We ran r²SCAN on Bi2BrCa2IO4 (Pm, No. 6) (remark: doubtful: it includes the strain energy of another functional's geometry) and found that its energy relative to the composition-weighted average of CaBiO2I and CaBiO2Br in their Cmcm forms is 3.565 meV atom⁻¹.
When Bi4BrCa4I3O8 (Cm, No. 8) is calculated with HSE06 (remark: doubtful: it includes the strain energy of another functional's geometry), the energy relative to the composition-weighted average of CaBiO2I and CaBiO2Br in their Cmcm forms is 2.078 meV atom⁻¹.